DFT results

fluorinated β-Ga2O3(010), with 11.6 F per nm², ligand transfer F* + TiBr4 → Br* + TiFBr3, which hands Br to a top Ga atom (originally bonded to 3 F and 2 O), 1.37 nm² cell
functional: r2SCAN+rVV10
remark: the surface is metastable, as it has a lower form
Bader charge of the reacting Ga atom at the transition state: 1.92 e
Bader charge of the reacting F atom at the transition state: -0.77 e
Bader charge of the reacting Ti atom at the transition state: 1.97 e
Bader charge of the reacting Br atom at the transition state: -0.45 e